compound	system	functional	remark	result
monoclinic HfO2	sodium incorporated on the hafnium sublattice (Na(Hf)), total magnetic moment 1 μB for q = -2 and 0 μB for q = -3	HSE06	one charge is never the lowest (negative U)	mass-weighted lattice relaxation ΔQ between the -2 and -3 charge states 3.54 amu^½ Å; max. atomic displacement, -2/-3 0.26 Å
beta-Si3N4	bismuth incorporated on the silicon sublattice (Bi(Si)), total magnetic moment 0 μB for q = +1 and 1 μB for q = 0	HISS	one charge is never the lowest (negative U)	mass-weighted lattice relaxation ΔQ between the +1 and 0 charge states 1.34 amu^½ Å; max. atomic displacement, +1/0 0.14 Å